Within scalar-relativistic r²SCAN, a pair of neutral Fe and Ni atoms in vacuum (spin treatment: unrestricted, state: lowest found) is found to have a net unpaired electron count at an internuclear distance of 0.25 Å of 2, a net unpaired electron count at an internuclear distance of 0.35 Å of 2, a net unpaired electron count at an internuclear distance of 0.4 Å of 2, a net unpaired electron count at an internuclear distance of 0.45 Å of 2, a net unpaired electron count at an internuclear distance of 0.6 Å of 4 and a net unpaired electron count at an internuclear distance of 0.7 Å of 2. Within HSE06 on r²SCAN geometries, an O atom (bonded to 4 In; 3.06 Å from the defect) at interstitial H (charge +1; as a hydroxyl; nearest metals In at 2.5 Å, In at 2.6 Å, In at 2.7 Å, In at 2.8 Å and In at 3.0 Å) in amorphous In2O3 (remark: such values missed their lab check; a learned potential made the glass) is found to have a ¹⁷O NMR quadrupolar coupling parameter C_Q of 4.12 MHz. Within r²SCAN+rVV10, wz-Ga0.75Sc0.25N with a cation-site Lu concentration of 2.08% (fully relaxed, single Ga35Sc12LuN48 SQS, single domain) (remark: not checked against measurements) is found to have a C11 of 296 GPa, a C12 of 141 GPa, a C13 of 121 GPa, a C33 of 260 GPa and a C44 of 79 GPa. tricarbonyl(1,3-cyclohexadiene)ruthenium adsorbed on hydroxylated α-Al2O3(0001), with 15.3 bridging OH per nm² (molecular adsorbate, areal density 0.73 nm⁻²) was studied in RPBE-D3//r²SCAN+rVV10 (remark: not checked against measurements), where its adsorption energy (negative if bound) equals -0.79 eV. Within rev-vdW-DF2//r²SCAN+rVV10, the reaction HfCl4 → HfCl3* + Cl* at a full inhibitor layer of acetic acid (bound by AcOH + OH* → C2H3O2* + H2O; 5.7 per nm²), less one molecule per cell, on native cobalt oxide, modelled as wurtzite CoO(0001) with 5.7 bridging OH/nm² (A = 1.40 nm² per cell) (remark: not checked against measurements; from a constrained structure, not a true saddle; this method nearly closes the oxide's gap) is found to have a transition-state energy relative to the separated reactants of -1.32 eV, a ΔE‡ (from the adsorbed state) of 0.45 eV and an ETS(inhibited) − ETS(uninhibited), each at its best site of 1.03 eV. Within binary-encounter-Bethe (BEB) theory on Hartree-Fock orbitals with an ωB97M-V threshold, gaseous ZnClI (name: chloroiodozinc) (remark: not checked against measurements) is found to have a total electron impact ionisation cross-section at 100 eV of 10.1 Å², a total electron impact ionisation cross-section at 200 eV of 7.89 Å², a total electron impact ionisation cross-section at 500 eV of 4.73 Å² and a total electron impact ionisation cross-section at 1000 eV of 2.93 Å². Within r²SCAN on HSE06 geometries, Hf at an interstitial site in diamond cubic silicon (space group Fd-3m, no. 227) (charge 0, spin 1, about C3v symmetry, nucleus: Si with 4 Si at 2.31 to 2.36 Å, 4.83 Å from the atom with the most spin, mean of 3 alike) (remark: the ground state is unsure; sensitive to the k-mesh; the isotropic part lacks core polarization) is found to have a ²⁹Si isotropic hf coupling (Axx + Ayy + Azz)/3 of -13.7 MHz and a ²⁹Si dipolar hyperfine coupling T (A∥ = a_iso + 2T) of -0.44 MHz. Within a collision-limit estimate on ωB97M-V//PBE0-D3(BJ), the gas-phase reaction NCl → N + Cl (remark: not checked against measurements; unsure, as CCSD(T) disagrees) is found to have a log10 of an upper bound on the high-pressure rate constant in s⁻¹ at 200 °C of -15.6, a log10 of an upper bound on the high-pressure rate constant in s⁻¹ at 300 °C of -10.2 and a log10 of an upper bound on the high-pressure rate constant in s⁻¹ at 400 °C of -6.4. Within RPBE//rev-vdW-DF2, the elementary step cyclo[C(CHCH2)CHCHCHCH]* + O* -> cyclo[C(CHCH)CHCHCHCH]* + OH* on the Ni(111) surface is found to have an activation energy relative to the separately adsorbed reactants of 1.27 eV. Within ωB97M-V without VV10//ωB97X-D3(BJ), gaseous TiCpH2 (name: (cyclopentadienyl)dihydridotitanium) (remark: not checked against measurements) is found to have a mean static electronic polarisability of 13.7 Å³. the initial complex formed between SiHCl3 and HN(CH3)2 in the gas phase before protolytic cleavage to SiHCl2N(CH3)2 and HCl (spin singlet) was studied in ωB97X-D3(BJ), where its hydrogen–chlorine distance for the bond that the reaction forms equals 2.73 angstrom and its bond order (Mayer) of the H–Cl bond formed on going from reactants to products equals 0.00. Within r2SCAN, an O atom (bonded to 3 In; 3.01 Å from the defect) at an O vacancy holding one H (charge -1; as H on metal; the missing O was bonded to 3 In; nearest metals In at 1.9 Å, In at 2.0 Å, In at 2.4 Å, In at 2.7 Å and Zn at 4.0 Å) in amorphous In-Zn mixed oxide with a molar In-to-Zn ratio of 5:1 (remark: not checked against measurements; a learned potential made the glass; the structure isn't a minimum in HSE06; it may ionize in a larger cell; metals trap two of the electrons, and in HSE06 such forms are almost never as stable as charge +1; without the cell's charged background, about 0.2 eV higher per unit of positive charge; with the core hole its sign may differ) is found to have an initial-state oxygen 1s core-electron binding energy minus its mean value in the film without defects of -0.33 eV and an initial-state chemical shift of the O 1s XPS binding energy from the same atom's defect-free value of 0.02 eV. the reaction AlH2(EtCp)* → AlH(EtCp)* + H* on Al/Ni-terminated NiAl(110) was studied in optB88-vdW//rev-vdW-DF2 (remark: this method puts whole depositions too far uphill), where its ΔEr (each adsorbed species calculated separately) equals -0.13 eV. Within r2SCAN, an O atom (bonded to 1 In, 1 Ga and 2 Zn; 3.63 Å from the defect) at an O vacancy (charge +2; the missing O was bonded to 1 Ga and 3 Zn; nearest metals Ga at 1.8 Å, Zn at 2.0 Å, Zn at 2.2 Å, Zn at 2.7 Å and In at 3.6 Å) in a-InGaZnO (In:Ga:Zn = 2:1:2) (remark: not checked against measurements; a learned potential made the glass; without the cell's charged background, about 0.2 eV higher per unit of positive charge; with the core hole its sign may differ) is found to have an initial-state oxygen 1s core-electron binding energy minus its mean value in the film without defects of 0.16 eV and an initial-state chemical shift of the O 1s XPS binding energy from the same atom's defect-free value of 0.12 eV. Within r²SCAN-D4//PBE0-D3(BJ), the gas-phase reaction [AlH2F]2 → 2 AlH2F (remark: not checked against measurements) is found to have a dissociation enthalpy at 298 K of 188.3 kJ mol⁻¹. a coherent, periodic (111) multilayer of perovskite-phase SrTiO3 and SrZrO3 (1/1 cation-plane sequence, zero-stress P21/c monodomain, pseudocubic convention a ≤ b ≤ c, fixed-strain response at 0 K) was studied in PBEsol (remark: the same calculation in r2SCAN+rVV10 missed its lab check; omits the quantum motion that keeps real SrTiO3 non-polar), where its lowest principal value of the static dielectric constant κ equals 67.9, its intermediate principal value of the static permittivity tensor equals 77.7 and its largest eigenvalue of the static dielectric tensor equals 87.8. Within r²SCAN+rVV10, Ti at an interstitial site in h-boron nitride (space group P6_3/mmc, no. 194) (remark: the spin is unsure; a lower state may be missing) is found to have a number of unpaired electrons per defect of charge +2 of 2, a number of unpaired electrons per defect of charge +1 of 3, a number of unpaired electrons per defect of charge 0 of 2, a number of unpaired electrons per defect of charge -1 of 1, a Ti local moment for q = +2 (PAW sphere) of 1.50 μ_B and a Ti local moment for q = +1 (PAW sphere) of 1.98 μ_B. the gas-phase reaction SiH3(NHMe) → SiH2 + MeNH2 was studied in PBE0-D3(BJ) (remark: not checked against measurements), where its enthalpy of reaction at 298 K equals 280.8 kJ mol⁻¹ and its molar reaction entropy Δ_rS_m at 298 K and 1 bar equals 142 J/(mol K). Within LDA, polar orthorhombic (Pca21) Hf0.5Zr0.5O2 with uncompensated vacancies on 3.12% of the O sites ((001) film at +2% biaxial strain, one quasi-random Hf16Zr16O62 cell, single domain, axis 1 the long one and 3 along the polarization as counted from fluorite) (remark: not checked against measurements) is found to have a clamped-film piezoelectric coefficient d33,f along the film normal of -8.34 pm/V. Within DD-r²SCAN, interstitial Ga in wurtzite GaN (space group P63mc) (net spin 1 μB at charge +2 and 0 μB at charge +1) (remark: one vibration describes it poorly; such values missed their lab check) is found to have a Huang–Rhys factor on the q = +2 potential energy surface, starting from the q = +1 structure of 45, a ħΩ (charge +2, +2/+1 configuration coordinate) of 20 meV, a Huang–Rhys factor on the q = +1 potential energy surface, starting from the q = +2 structure of 42, a ħΩ (charge +1, +2/+1 configuration coordinate) of 21 meV, a full width at half maximum of the emission band at 0 K for electron capture at charge +2 of 0.29 eV and a full width at half maximum of the emission band at 0 K for hole capture at charge +1 of 0.36 eV. Within r²SCAN+rVV10, a substrate-free Hf0.5Zr0.5O2 film 6 cation layers thick, cut parallel to the (001) plane of the antipolar Pbca crystal (indexed using lattice parameters 10.0, 5.2 and 5.1 Å, alternating planes of hafnium and zirconium, uptake of 5 H2O per 53 Å² cell on each face) (remark: not checked against measurements; some molecules are loosely bound and turn easily; sensitive to the arrangement of H; the k-mesh can miss a band edge) is found to have a bulk-referenced electron affinity (average of the two surfaces) of 2.00 eV. Interstitial Cu in MgAl2O4 spinel (space group Fd-3m) was studied in DD-RSH-CAM (remark: a lower state may be missing; this method missed its lab check on levels), where its E_ZPL (hole capture, initial charge +1) equals 4.65 eV, its relaxation energy for hole capture in charge state +1 equals 1.53 eV, its mean energy of the phonons coupled to hole capture by a centre of charge +1 equals 79 meV, its lower bound on the HR factor for hole capture at charge +1 equals 19.3, its ΔEb (classical, nonradiative hole capture, q = +1) equals 1.59 eV and its luminescence band maximum for radiative capture of a hole by the defect with charge +1 equals 3.12 eV. Within scalar-relativistic PBE0, a pair of neutral Kr and Re atoms in vacuum (lowest state found, referenced to the free atoms) (remark: not checked against measurements) is found to have an E_int at R = 0.8 Å of 566.9 eV, an E_int at R = 0.9 Å of 353.3 eV and an E_int at R = 1 Å of 224.4 eV. LaPdSn2 (space group Cmcm, no. 63) (r2SCAN-relaxed structure, a < c < b) was studied in HSE06, where its ballistic-limit conductance per cross-sectional area, current crossing the (001) plane equals 0.450 ×10¹⁵ S/m², its ballistic-limit conductance per cross-sectional area, current crossing the (100) plane equals 0.418 ×10¹⁵ S/m², its ballistic-limit conductance per cross-sectional area, current crossing the (010) plane equals 0.286 ×10¹⁵ S/m², its ballistic-limit conductance per cross-sectional area, current crossing the (110) plane equals 0.416 ×10¹⁵ S/m², its ballistic-limit conductance per cross-sectional area, current crossing the (101) plane equals 0.422 ×10¹⁵ S/m² and its ballistic-limit conductance per cross-sectional area, current crossing the (011) plane equals 0.444 ×10¹⁵ S/m².